Simulation summary

rhombohedral PtTe (space group R-3m) was studied in r2SCAN+D3(BJ), where its E_form equals -0.38 eV per atom.
Within optB88-vdW, WMoSe4 (space group C2/m) (remark: doubtful: it includes the strain energy of another functional's geometry) is found to have an E_form of -0.57 eV per atom.
Within PBE+D3, monoclinic BaSeS (space group Cc) is found to have an E_form of -1.45 eV per atom.
Within WC, Ta3CN2 (space group Amm2) (remark: doubtful: it includes the strain energy of another functional's geometry) is found to have an E_form of -1.17 eV per atom.